First-principles data

| formula | space group | system | theory | remark | result |
|---|---|---|---|---|---|
| amorphous SiO2 with 4.1 OH per nm² | - | surface O atom (bonded to Si, and to Hf of the adsorbate; 0.5 Å below the adsorbate-free surface's top heavy atom; one of 2 alike) beside the adsorbed product of the step O-H* + O-HfBr3* → (O)2HfBr2* + HBr (earlier: HfBr4 binds at O-H and loses Br as HBr), coverage 0.69 per nm² | r²SCAN on r²SCAN+rVV10 geometries | one small patch, and a learned potential made the glass; the surface is metastable, as it has a lower form; the product may have lower forms | Bader effective charge of oxygen in the ground state -1.41 e; QTAIM charge of O in the presence of the core hole, including the hole's charge -0.81 e; full span of initial-state O 1s XPS shifts within the set of like atoms (highest − lowest) 0.11 eV |
| amorphous Al2O3 with 7.2 OH per nm² | - | surface O atom (bonded to H and Al, and to Al of the adsorbate; 0.2 Å below the adsorbate-free surface's top heavy atom) beside reacted AlMe3 (split into C2H6Al (on O) and CH3 (on Al)), coverage 0.90 per nm² | r²SCAN on r²SCAN+rVV10 geometries | one small patch, and a learned potential made the glass; the surface is metastable, as it has a lower form; other products may be lower | Bader effective charge of oxygen in the ground state -1.49 e; QTAIM charge of O in the presence of the core hole, including the hole's charge -0.86 e |
| monoclinic hafnium oxide | P2₁/c | Si_Hf–Va_O complex, charge state +2, at two O sites coordinated by 3 Hf at 2.04–2.14 Å and 4 Hf at 2.14–2.25 Å, respectively | r2SCAN meta-GGA | - | Bader charge on a single O atom at 0.4 Å from the defect centre -1.52 e; Bader charge on a single Hf atom at 2.3 Å from the defect centre 2.63 e; Bader charge on a single O atom at 2.3 Å from the defect centre -1.49 e; Bader charge on a single O atom at 2.5 Å from the defect centre -1.49 e; Bader charge on a single O atom at 2.6 Å from the defect centre -1.28 e; Bader charge on a single O atom at 2.7 Å from the defect centre -1.51 e |